Calculated properties

According to SCAN, Hg incorporated on the Al sublattice (Hg_Al) (site 1 of 4) in trigonal GaAl2Sb3 (P3m1, no. 156) (doped with 25% mercury) has a computed highest occupied to lowest unoccupied eigenvalue gap of 0.000 eV.
At the PBEsol level, hexagonal ordered Ge0.75Si0.25 (P6_3mc, no. 186) shows a computed highest occupied to lowest unoccupied eigenvalue gap of 0.170 eV and a computed largest energy gap near the Fermi level of 0.281 eV.
According to HSE06, Si substituting for Ga in GaAl2N3 (P63mc) (25% Si) has a computed highest occupied to lowest unoccupied eigenvalue gap of 0.000 eV.
According to rev-vdW-DF2, a neutral S vacancy (site 1 of 3) in WMoS3Te (P3m1) (24-atom cell) has a computed highest occupied to lowest unoccupied eigenvalue gap of 0.116 eV.